First-principles data

| compound | space group | case | theory | D(E) averaged from about 0.2 eV below to about 0.2 eV above EF [states/eV per atom] |
|---|---|---|---|---|
| rhombohedral V4WC4N | R-3m, No. 166 | cell parameters taken from Ti4WC4N | TM | 0.583 |
| cubic SrP6 | Pm-3m, No. 221 | - | WC | 0.388 |